First-principles data

We ran r2SCAN meta-GGA on the N-N pair (interstitial N) in Cu (Fm-3m) (108-site supercell, 2.74 Å apart, sharing 2 host neighbours, each N beside 6 Cu) and found that its excess relaxation volume of the pair over the two separated defects combined is -0.1 Å3, its largest displacement among the host lattice atoms is 0.18 angstrom, its N Bader charge is -1.19 e and its d_min(N-Cu) is 1.89 angstrom.